Calculated properties

W3MoS3Se5 [Pm, #6], Sb atom occupying a Mo lattice site (Sb_Mo), 1/4 substitution by vdW-DF2 (remark: doubtful: it includes the strain energy of another functional's geometry) → energy of substitution 4.3 eV
Mn2Pd4MgBi [C2/m, #12] by GGA-PBEsol → mean atomic volume 16 Å³ per atom
PtTeCl2 [P-1], sheet, 4 layers by rev-vdW-DF2 → IP 6.9 eV
eta2-AlCu [C2/m, #12], Sn atom occupying a Cu lattice site (Sn_Cu) (site 3 of 3), 1/15 substitution by HSE (remark: doubtful) → energy of substitution 2.6 eV
CoNi3Al3 [Imm2], (100) surface, 5.3 Å film by r²SCAN → average nearest-neighbor distance 2.391 Å, film thickness measured between the outermost atomic centers 4.393 Å, shortest nearest-neighbor distance 2.329 Å
CsCl-type RhIn [Pm-3m, #221] by r²SCAN → DOS within ~0.4 eV of EF 0.482 states/eV per atom
β′-Mg9Si5, Ni atom occupying a Mg lattice site (Ni_Mg) (11-fold site), 1/18 substitution by HSE → DOS within ~0.4 eV of EF 0.177 states/eV per atom
La8Pd2Se2S3O [C2/m, #12] by MACE-MPA-0 (machine-learned potential) → VRH shear modulus G 27.68 GPa, Young's modulus E in the Hill approximation 72.94 GPa, highest Γ-point phonon frequency of the simulation cell 220.1 cm⁻¹, alloy formation enthalpy from the P2/m parent compounds La4PdSeS2 and La4PdSeO2 22.59 meV/atom, ν (Hill average) 0.318, isotropic aggregate VP 4.018 km s⁻¹
CaBi2O4(010) surface [Fdd2, #43], 6.0 Å thick by LDA → CBM depth below vacuum 3.2 eV
CaMg2S3 [Immm, #71] by GGA-PBEsol → enthalpy of formation -1.7 eV per atom
AuSb3Se3 [P21/m, #11], Bi atom occupying a Sb lattice site (Bi_Sb) (next to 2 Au and 3 Se), 1/12 substitution by rev-vdW-DF2 (remark: doubtful: it includes the strain energy of another functional's geometry) → energy of substitution 0.0 eV
SnGeTe [P21/m, #11] by rVV10 → DOS within ~0.4 eV of EF 0.275 states/eV per atom, VRH shear modulus G 15.47 GPa, Young's modulus E in the Hill approximation 40.34 GPa, alloy formation enthalpy from the Cmcm parent compounds Sn2Te and Ge2Te 54.45 meV/atom, ν (Hill average) 0.304